Calculated properties

C-type Y₂O₃, Cu substitutional on Y (Cu_Y), charge -1, spin 1/2, on the Y site with 6 O at a mean 2.28 Å, about C1 symmetry, nucleus: Y with 6 O at 2.24 to 2.33 Å, 3.57 Å from the atom with the most spin / DD-PBE0 on HSE06 geometries (remark: hardly checked against measurements for such a metal; the isotropic part lacks core polarization) / isotropic part of the ⁸⁹Y hyperfine tensor -0.98 MHz / Y-89 axial HFCC b (A∥ = a_iso + 2b) -0.17 MHz